| compound | symmetry | method | volume [Å³/atom] |
|---|---|---|---|
| tetragonal YLa<sub>5</sub>Ge<sub>2</sub>N<sub>2</sub> | P4mm | DFT-r2SCAN | 24.0 |